Simulation summary

MS-B86bl gives a CrTiC(11-20) slab (R3m) (10.3-Å-thick slab) a work function of 3.02 eV. HSE06 gives a (11-20)-cut slab of Cu₂AgRu (approximately 8 Å thick) (remark: doubtful) a work function of 4.14 eV. PBEsol predicts that a Sn₂AgAuCo(11-20) slab (P3m1) (8.7-Å-thick slab) (remark: doubtful: the cells may differ in a second way, such as a distortion that only some of them made, so their differences needn't come from the stated change) has a work function of 4.35 eV. WC gives an InZnZr₂(110) slab (Pmmm) (5.0-Å-thick slab) a work function of 4.16 eV.